transition-state theory on HSE06-D3(BJ)//r²SCAN+rVV10 gives the etch step (*Si)2(*SiH)Si• + HBr(g) → (*Si)2(*SiH)SiBr + H(g) (the dangling bond taking Br from HBr) on Si(100)-(2×1), with one H on each dimer atom (1.18 nm² cell) (remark: this method missed its lab check on barriers; semilocal DFT tends to lower or remove radicals' barriers) a log₁₀[r(1 Torr, 25 °C)/s⁻¹] for reaction from the gas phase (r per free site) of 0.2, a log₁₀[r(1 Torr, 250 °C)/s⁻¹] for reaction from the gas phase (r per free site) of 1.9, a log₁₀[r(1 Torr, 600 °C)/s⁻¹] for reaction from the gas phase (r per free site) of 3.0, a log10 of the elementary-step rate constant in s⁻¹ from the adsorbed state at T = 25 °C of 4.3, a log10 of the elementary-step rate constant in s⁻¹ from the adsorbed state at T = 250 °C of 8.4 and a log10 of the elementary-step rate constant in s⁻¹ from the adsorbed state at T = 600 °C of 10.6.
transition-state theory on RPBE//r²SCAN+rVV10 predicts that the reaction O-Ni(dmap)* + H2O → O-Ni(OH)* + Hdmap (co-reactant's ligand exchange; following O-H* + Ni(dmap)2 → O-Ni(dmap)* + Hdmap; the grafted Ni is bonded to one O of the surface; dmap = 1-dimethylamino-2-propoxo) on low-cristobalite SiO2(101) with 4.9 single silanol groups per square nanometre (1.63 nm² slab cell) (remark: r2SCAN+rVV10 missed its lab check on barriers; a higher saddle may lie on the way; the products lie above the transition state; the reference surface isn't in its lowest form; the reference surface relaxed to a lower form) has a log10 of the gas-surface reaction rate in s⁻¹ per free site at a reactant gas pressure of 1 Torr and 100 °C of -2.3, a log10 of the gas-surface reaction rate in s⁻¹ per free site at a reactant gas pressure of 1 Torr and 200 °C of -1.4, a log10 of the gas-surface reaction rate in s⁻¹ per free site at a reactant gas pressure of 1 Torr and 300 °C of -0.9, a log10 of the gas-surface reaction rate in s⁻¹ per free site at a reactant gas pressure of 1 Torr and 400 °C of -0.5, a log10 k_ads→TS (k in s⁻¹) at 100 °C of 5.2 and a log10 k_ads→TS (k in s⁻¹) at 200 °C of 6.8.
transition-state theory on rev-vdW-DF2//r²SCAN+rVV10 gives the reaction O-Sn(OMe)3* + H2O → O-Sn(OH)(OMe)2* + MeOH (co-reactant's ligand exchange; following O-H* + Sn(OMe)4 → O-Sn(OMe)3* + MeOH; the grafted Sn is bonded to two O and one OH of the surface) on hydroxylated β-Ga2O3(010) surface (5.8 terminal OH nm⁻², 5.8 bridging OH nm⁻²) (1.37 nm² slab cell) (remark: r2SCAN+rVV10 missed its lab check on barriers) a log10 of the gas-surface reaction rate in s⁻¹ per free site at a reactant gas pressure of 1 Torr and 100 °C of -3.1, a log10 of the gas-surface reaction rate in s⁻¹ per free site at a reactant gas pressure of 1 Torr and 200 °C of -2.1, a log10 of the gas-surface reaction rate in s⁻¹ per free site at a reactant gas pressure of 1 Torr and 300 °C of -1.5, a log10 of the gas-surface reaction rate in s⁻¹ per free site at a reactant gas pressure of 1 Torr and 400 °C of -1.1, a log10 k_ads→TS (k in s⁻¹) at 100 °C of -0.1 and a log10 k_ads→TS (k in s⁻¹) at 200 °C of 2.5.
transition-state theory on HSE06-D3(BJ)//r²SCAN+rVV10 with a CCSD(T) cluster correction gives the reaction Ga(CH3)3(g) + H* → Ga(CH3)2* + CH4(g) (exchange with a surface group; the two bonds swap partners) at a surface Ge atom next to Ge on 2×1-reconstructed silicon (001) surface passivated with hydrogen (periodic cell with a 2.36 nm² cross section) (remark: not checked against measurements) a log10 of the pseudo-first-order rate constant (s⁻¹) for reaction of a free site with the gas at 1 Torr and 400 °C of -3.8, a log10 of the pseudo-first-order rate constant (s⁻¹) for reaction of a free site with the gas at 1 Torr and 600 °C of -2.6, a log10 of the pseudo-first-order rate constant (s⁻¹) for reaction of a free site with the gas at 1 Torr and 800 °C of -1.8, a log10 of the pseudo-first-order rate constant (s⁻¹) for reaction of a free site with the gas at 1 Torr and 1000 °C of -1.2, a log10 surface reaction rate constant (s⁻¹, from the adsorbed state, 400 °C) of 3.7 and a log10 surface reaction rate constant (s⁻¹, from the adsorbed state, 600 °C) of 5.5.